First-principles data

SiSn (No. 166) by r²SCAN (remark: without LO-TO splitting) → highest optical phonon frequency at Γ 451 cm^-1
Co2NaO4Tl (C2/m, monoclinic) by PBE+U → net spin moment 0.75 μB/atom
VNbAl$_6$ (No. 12), at 8 GPa by GGA-PBEsol → unit cell dimension a 9.060 Å, cell parameter along the b axis 3.716 Å, unit cell dimension c 7.425 Å, ρ 4.453 g/cm³, nearest-neighbor distance averaged over all atoms 2.610 Å, avg. NN distance at the V site (12 neighbors) 2.707 Å
baddeleyite (zirconia), [010] axis strained uniaxially by +1% by r²SCAN (remark: doubtful: it includes the strain energy of another functional's geometry) → strain energy 0.283 meV per atom
Sc$_2$VN$_3$ (No. 164), +3.6% [11-20] uniaxial strain, lateral dimensions fixed by DFT-LDA → nearest-neighbor distance averaged over all atoms 2.123 Å, shortest N–neighbor distance in the first coordination shell 2.066 Å, maximum first-shell bond length around nitrogen 2.217 Å
Ti$_2$HF (No. 115) by MACE-MPA-0 (machine-learned potential) (remark: doubtful: it relaxed to a cell whose proportions differ from the given one's by over 8%; without LO-TO splitting) → highest optical phonon frequency at Γ 1323 cm^-1
Li$_2$Mn$_2$PAs (No. 99) by GGA-PBE → max. atomic spin moment m$_s$ 3.037 Bohr magnetons
InNiO3 (P63/mmc) by r²SCAN (remark: doubtful) → electronic density of states near the Fermi level (within about 0.2 eV) 0.327 states/eV per atom
WMoSe$_3$Te (No. 156), -4.5% [1-100] uniaxial strain, lateral dimensions fixed by rev-vdW-DF2 → calculated band gap E$_g$ 0.46 eV
Ga$_3$P$_2$As (No. 9), (001) in-plane biaxial strain of -1% by GGA-PBEsol → unit cell dimension a 6.678 Å, cell parameter along the b axis 11.57 Å, unit cell dimension c 6.765 Å, ρ 4.656 g/cm³, nearest-neighbor distance averaged over all atoms 2.354 Å, shortest Ga–neighbor distance in the first coordination shell 2.336 Å
MgCdZn$_2$Te$_4$ (No. 156) by MACE-MPA-0 (machine-learned potential) → bulk elastic modulus 40 GPa
MgAl (R-3m), +1% uniaxial strain along [1-100] by AM05 → calculated band gap E$_g$ 0.00 eV [lab value: unstrained MgAl (phase not stated): band gap = 0 eV (metallic, no gap)]
ScCdInO4 (Imma), +1.5% uniaxial strain along [100] by GGA-PBE → harmonic mean of the directional hole effective masses 2.377 m₀, strain energy 1.331 meV per atom, uniaxial stress (tension positive) 2.162 GPa
Bi$_2$TiCoO$_6$ (No. 225) by GGA-PBEsol → ρ 9.174 g/cm³, nearest-neighbor distance averaged over all atoms 2.057 Å, unit cell dimension a 7.660 Å, avg. NN distance at the Bi site (12 neighbors) 2.708 Å
MoCrS$_2$Se$_2$ (No. 156), (0001) in-plane biaxial strain of -1.2% by rev-vdW-DF2 → strain component in the direction normal to (0001) 1.027 %
PbPdO2 (Imma), +1.5% uniaxial strain along [001], other dimensions held by GGA-PBE → strain energy 0.774 meV per atom, uniaxial stress (tension positive) 1.197 GPa
CuAgCl$_2$ (No. 115) by GFN1-xTB (tight binding) (remark: doubtful: it relaxed to a cell whose proportions differ from the given one's by over 8%) → lowest optical-branch frequency at the BZ center (negative for an imaginary mode) 59.02 cm^-1
Ba$_2$SnPbO$_6$ (No. 225) by r2SCAN+rVV10 (remark: doubtful: it includes the strain energy of another functional's geometry) → enthalpy of formation -2.30 eV atom⁻¹
InGaSe$_2$ (No. 156) by PBE+D3(BJ) → atomic volume 26.9 Å^3/atom
ZrSi3O8 (P3), at 1.5 GPa by PET-OMat-S (machine-learned potential) → atomic volume 17.9 Å^3/atom
Ir$_2$Al$_9$ (No. 14), -3.6% [001] uniaxial strain, lateral dimensions fixed by GGA-PBE → electronic density of states near the Fermi level (within about 0.4 eV) 0.213 states/eV per atom, strain energy 15.73 meV per atom, uniaxial stress (tension positive) -8.686 GPa
VNbO$_4$ (No. 119) by GGA-PBEsol → electronic density of states near the Fermi level (within about 0.2 eV) 0.572 states/eV per atom, near-E$_F$ spin polarization 89.74 %, max. atomic spin moment m$_s$ 1.645 Bohr magnetons
tantalum pentoxide (Ta$_2$O$_5$) (No. 59), [001] axis strained uniaxially by -1.5% by SevenNet-0 (machine-learned potential) → strain energy 5.684 meV per atom, uniaxial stress (tension positive) -9.560 GPa
MgPb (No. 51) by GGA-PBE → atomic volume 26.8 Å^3/atom
H$_2$ZnO$_2$, 2D form by r²SCAN → valence band maximum below the vacuum level 4.07 eV
HfSiC$_2$ (No. 8) by GGA-PBEsol → enthalpy of formation -0.05 eV atom⁻¹
BiSb$_5$Se$_3$Te$_6$, 2D form, ε = +1.5% along the shortest lattice translation, zero transverse strain by GGA-PBEsol → conduction-band effective mass 0.09 m₀
Y$_2$TaNbO$_8$ (No. 5), [010] axis strained uniaxially by -3% by mBJ → calculated minimum direct band gap 4.737 eV
TaTi$_2$Al$_6$ (No. 21), at 10 GPa by GGA-PBEsol (remark: doubtful: the average over energy may be far from the value at the Fermi level itself, and can even change the other way) → electronic density of states near the Fermi level (within about 0.2 eV) 1.058 states/eV per atom
ZnCuOS (No. 47) by MACE-MPA-0 (machine-learned potential) → enthalpy of formation -0.35 eV atom⁻¹
fcc tungsten by EAM (force field) (remark: doubtful: the cell is unstable against strain in DFT) → G$_{VRH}$ 69.47 GPa, Young's modulus (Voigt–Reuss–Hill average) 183.0 GPa, stiffness matrix element C11 219.7 GPa, stiffness matrix element C12 140.4 GPa, stiffness matrix element C44 101.1 GPa, ν (Hill average) 0.317 [lab value: W (Im-3m): shear modulus = 148 GPa (drawn), Poisson's ratio = 0.28 (bulk); W (bcc, Im-3m): Young's modulus = 410 GPa (293 K)]
natrite (sodium carbonate), +3.6% (100) biaxial strain, out-of-plane dimension fixed by GGA-PBE → strain energy 8.840 meV per atom, mean biaxial stress (tension positive) 3.304 GPa